Calculated properties

At the DFT (PBEsol) level, a thin film exposing the (11$\bar{2}$0) face of KIrS$_2$ (about 11 Å thick (on the ordered crystal's own axes), with Ag for the outermost K) shows an average nearest-neighbor distance of 2.477 Å, a z$_{max}$ − z$_{min}$ of the atomic positions of 8.898 Å and a nearest-neighbour distance from a substitution site to the rest of the slab of 2.900 Å. At the DFT (r2SCAN) level, the (100) Fe$_5$O$_8$ surface (C2/m) (14.3 Å film) shows an average nearest-neighbor distance of 1.879 Å, a film thickness (nucleus to nucleus) of 12.77 Å and a smallest interatomic separation of 1.789 Å.